Formula, Space group, Functional, Remark, Enthalpy of formation [eV per atom]
LiCo6In3Sb3, P-6m2, DFT (PBE), doubtful: it includes the strain energy of another functional's geometry, 0.00
Mo4SSe6Te, Pm, PBE+D3(BJ), -, -0.66
GaSBr, "Pmmn, orthorhombic", r2SCAN meta-GGA, doubtful: it includes the strain energy of another functional's geometry, -0.83
ordered Zr0.25Ti1.75N, "Amm2, orthorhombic", PET-MAD-S 1.6 (machine-learned potential), -, -1.45
Sn5Ge5Si2, "Cm, monoclinic", DFT (PBEsol), -, 0.07
LaTaO2S2, "R-3m, rhombohedral", DFT (PBEsol), -, -2.21
La2ZnPbSi2, "Imm2, orthorhombic", DFT (PBEsol), -, -0.52
cadmium metastannate (CdSnO3), "C2/m, monoclinic", SCAN, doubtful: it includes the strain energy of another functional's geometry, -1.57